Compound & Symmetry & Method & Result \\
\hline
NaLiB2C2 & P-6m2 & DFT-r2SCAN & average volume per atom 8 A^3/atom \\
Pd$_{2}$PtFe & P3m1 & EAM (force field) & lowest zone-center optical phonon frequency (negative if imaginary) 53.96 1/cm \\